Calculated properties

| compound | symmetry | case | method | remark | isotropic component of the aluminum-27 hyperfine interaction [MHz] | ²⁷Al anisotropic hyperfine constant b (A∥ = a + 2b) [MHz] |
|---|---|---|---|---|---|---|
| α-Al2O3 | R-3c | W in an interstitial position (W_i), charge +2, spin 1, about S6 symmetry, nucleus: Al with 6 O at 1.82 to 2.00 Å, 3.71 Å from the atom with the most spin, mean of 6 alike | hybrid DFT (HSE06) | the isotropic part lacks core polarization | 4.40 | 0.59 |